compound, symmetry, case, lab value, method, remark, result
Fe, Fm-3m, "(111) surface, 9.8 Å film", "Fe (δ, Im-3m): mean surface energy 2.08 J/m² (at the melting point)", SCAN, doubtful: it includes the strain energy of another functional's geometry, surface energy per unit area 3.01 J/m^2
NaH, Fm-3m, "(110) surface, 5.1 Å film", -, DFT-PBE, -, EA 1.63 eV
Ti-Ni-Cu compound TiNiCu, #107, "Fe at the Ni position, 1 in 9", -, DFT (LDA), -, ΔE_sub 0.49 eV
(112̄0) Pb₂SSe surface, #166, 8.5 Å film, -, DFT-PBE, -, EA 3.29 eV
Heusler Co2MnGa, Fm-3m, "(110) surface, 8.0 Å film", -, DFT-PBEsol, -, density of states within about 0.2 eV of the Fermi energy 0.974 states/eV per atom; spin polarization P close to the Fermi level 22.20 %; maximum site-projected spin moment 3.135 μ_B
Sc₂InAlGaN₅, #8, -, -, PET-OMAD-S+D3(BJ) (machine-learned potential), -, E_form -1.16 eV atom⁻¹
tungsten molybdenum nitride (WMoN₂), #8, -, -, DFT-PBE, -, density of states within about 0.4 eV of the Fermi energy 0.527 states/eV per atom
1T-hafnium disulfide, -, "Te at the S position, 1 in 18", -, r2SCAN+D3(BJ), -, ΔE_sub 1.57 eV
TaPb₂SiGe₄, #111, -, -, DFT-PBE, -, E_form 0.47 eV atom⁻¹
Ga₆P₂As₃Sb, #156, -, -, DFT-PBEsol, -, cell length a 3.989 Å; c 19.79 Å
tungsten molybdenum oxide (WMoO₆), #31, "isolated sheet, 1 layer", -, r2SCAN+rVV10, -, electron effective mass 0.54 mₑ
(112̄0) GeSi₃ surface, #160, "7.8 Å film, hydrogen-capped", -, BLYP, -, ionisation energy 4.48 eV
tantalum niobium carbide (TaNbC₂), #166, "(112̄0) facet, 6.3 Å film", -, DFT-PBEsol, -, E_vac − EF 4.19 eV
In₃GaAl₂As₂Sb₄, #8, -, -, MACE-MPA-0 (machine-learned potential), -, E_form -0.19 eV atom⁻¹
hafnium zirconium tungsten oxide (HfZr₂WO₈), #115, -, -, DFT-PBE, -, calculated VBM–CBM gap 0.00 eV
strontium calcium fluoride (SrCa₃F₈), #221, "O at the F position, 12.5% O", -, HSE06@PBE, -, calculated largest spacing between adjacent energy levels near the Fermi level 4.142 eV; calculated energy separation between the highest filled and lowest empty states 2.947 eV; net magnetic moment of the simulation cell (spin only) 1 μ_B; maximum site-projected spin moment 0.495 μ_B
indium aluminum nitride (InAlN₂), #156, "Si at the In position, 1 in 9", -, DFT-PBE, doubtful, ΔE_sub -2.30 eV
(110) NaCl-type magnesium selenide surface, -, 5.8 Å film, -, LAK, doubtful: it includes the strain energy of another functional's geometry, surface energy per unit area 0.89 J/m^2
Cd2MnS3, Imm2, "(010) surface, 6.0 Å film", -, DFT-PBE, -, EA 4.01 eV
InGaSSe, -, isolated sheet, -, DFT (LDA), doubtful, EA 4.11 eV
(0001) beta-germanium nitride surface, #176, 6.2 Å film, -, DFT-PBEsol, -, ionisation energy 6.29 eV
Mo3Te2Se4, -, sheet, -, PBE0@PBE, -, ionisation energy 5.56 eV
Ga₂S₂Te, #109, "Sn at the Ga position, 1 in 12", -, DFT (LDA), doubtful: it includes the strain energy of another functional's geometry, ΔE_sub 1.72 eV
manganese zinc telluride (MnZnTe₂), #160, "(112̄0) facet, 4.3 Å film", -, DFT-PBE, not the ground state; doubtful: it includes the strain energy of another functional's geometry, surface energy per unit area 0.30 J/m^2
gallium indium antimonide (GaInSb₂), #156, -, -, DFT-PBE, -, density of states within about 0.4 eV of the Fermi energy 0.033 states/eV per atom
Pd3Ni4Ge4Si, Fmm2, "Co substituting for Pd (site 1 of 2), 1 in 6", -, DFT-r2SCAN, "doubtful: the average over energy may be far from the value at the Fermi level itself, and can even change the other way", density of states within about 0.4 eV of the Fermi energy 0.463 states/eV per atom
monoclinic indium monoselenide, -, -, InSe (phase not stated): electron mass 0.143 m_e, r2SCAN+D3(BJ), doubtful, electron effective mass 0.22 mₑ
HfAsI, #156, "neutral As vacancy, under -1% of biaxial strain in the (0001) plane (on the ordered crystal's own axes), 27-atom cell, from the pure elements", -, PET-OMat-S (machine-learned potential), doubtful: it includes the strain energy of another functional's geometry, E_form 2.43 eV
indium aluminum selenide (InAlSe₂), #8, "neutral antisite Al on the In sublattice (site 1 of 3), 36-atom cell", -, PBE+D3(BJ), -, mean radial displacement of the defect's first coordination shell (positive outward) -0.161 Å; greatest distance moved by any host atom 0.257 Å
(100) Mg₂SnSiN₄ surface, #82, 7.1 Å film, -, PET-OMat-S+D3(BJ) (machine-learned potential), -, surface energy per unit area 3.06 J/m^2
Fe4C, Pm-3m, "O substituting for C, 25% O", -, DFT (LDA), -, cell length a 3.656 Å
(100) FeB-type zirconium monosilicide surface, -, 10.4 Å film, -, DFT (LDA), doubtful: it includes the strain energy of another functional's geometry, surface energy per unit area 2.68 J/m^2